Computed values

We ran HISS on ScW(110) (P4/nmm) (9.1 Å slab) and found that its calculated band gap is 0.00 eV.

We ran DFT-r2SCAN on In(Zn) (5-fold site) in SrRh₂Zn₂ (Fmmm) (substituted fraction x = 1/12) and found that its density of states within about 0.4 eV of the Fermi level is 0.539 states/eV per atom.

When a neutral Te vacancy in Y3GeTe2 (Immm) (30-atom cell) is calculated with DFT-r2SCAN, the density of states within about 0.4 eV of the Fermi level is 0.355 states/eV per atom.

We ran DFT-r2SCAN on ordered NaCl₀.₈Br₀.₂ (C2/m) and found that its formation energy is -2.05 eV per atom.

When Se(S)⁰ (site 2 of 2) in a sheet of ordered InTe₀.₁₂₅S₀.₂₅Se₀.₆₂₅ (supercell of 32 atoms) is calculated with DFT-r2SCAN (remark: doubtful), the electron affinity is 4.15 eV.

When V(Cr)⁰ in Nb₂WCrC₂ (P4mm) (supercell of 24 atoms) is calculated with DFT-HSE06, the density of states within about 0.4 eV of the Fermi level is 0.335 states/eV per atom.

When Cd(Bi) in Rh₃GeBi₂ (Cm) (substituted fraction x = 1/12) is calculated with r2SCAN+SOC (remark: doubtful: it includes the strain energy of another functional's geometry), the substitution energy is 0.31 eV.

We ran MACE-MPA-0 (machine-learned potential) on α-quartz GeO₂ (P3₁21) and found that its formation energy is -1.79 eV per atom. Experiment gives GeO2 (P3121) a formation enthalpy of -551 kJ/mol (hexagonal, 298 K).

When a 2D form of Ca₂PbBr₆ is calculated with DFT-r2SCAN, the ionization potential is 7.36 eV.

When PdSnSe₃ (P2₁/m) is calculated with optB88-vdW, the volume is 24.5 Å³ per atom.

When Hg(S)⁰ (site 3 of 3) in HgZn₅S₃Se₃ (Pmm2) (supercell of 24 atoms) is calculated with DFT-r2SCAN, the mean outward shift of the defect site's first shell of neighbours is 0.072 Å and the largest shift of a host atom is 1.338 Å.

We ran DFT-HSE06 on V(Ca)⁰ in Ca₄Au₃Sb (I4/mmm) (supercell size: 32 atoms, reference: pure elements) (remark: doubtful: it includes the strain energy of another functional's geometry) and found that its formation energy is 1.88 eV.